| crystal | case | functional | remark | result |
|---|---|---|---|---|
| hydrogenated a-SiC containing 42 atom % H (Si40C44H60 supercell) | reaction Si-CH3 + HBr → Si-Br + CH4 of one molecule with one Si-CH3 bond, single reactive Si–C bond (1.87 Å, chosen for low TS energy), attacked Si coordinated to 1 H and 3 C, leaving C coordinated to 3 H and 1 Si, making 107°, 112° and 114° with the bond | r2SCAN+rVV10 | this method missed its lab check on reaction energies; the glass is a bond-switching model | E_products − E_reactants (free molecule and empty glass as reactants, byproduct removed to the gas phase) -1.24 eV |
| clean Ru(0001) surface | band of the antisymmetric deformation of CH3 bonded to N (mixed with the umbrella of CH3 bonded to N; the higher in wavenumber of 2 such; 2 modes per cell) at the reacting site before the step NMe2* → MeN=CH2* + H* (earlier: NMe2 is adsorbed alone), 1.0 nm² per periodic cell | r2SCAN+rVV10 | - | contribution of the assigned motion to the band 69 % |
| clean (111) surface of Cu2O | Zn atom (in C2H5Zn; bonded to C, and to 2 O and Cu of the surface) of reacted ZnEt2 (split into C2H5Zn (on Cu and O) and C2H5O (with O from the slab, with no bond to the surface)), coverage = 0.81/nm2 | r2SCAN on r2SCAN+rVV10 geometries | another termination may be more stable; the surface is metastable, as it has a lower form; includes a rearrangement of the slab; other products may be lower | ground-state partial charge on Zn from Bader analysis 1.00 e; atoms-in-molecules (AIM) charge on Zn with the core vacancy present and its charge counted 1.52 e; core-hole-induced increase in the adsorbate's Bader electron count (overestimates CT) 0.28 |
| initially bare Ge(100), with buckled dimers (p(2×2)), then modified (added HBr: 3.1 per nm²) | recoil ejection of Br from the surface, kick along the outward normal to the Br atom, which has 1 Br-Ge bond to the surface and is outermost, 1.28 nm² cell at 0 K | DFT (r2SCAN) | this method missed its lab check on differences between elements' cohesive energies | single-point removal energy of neutral Br with no geometry optimization 3.28 eV |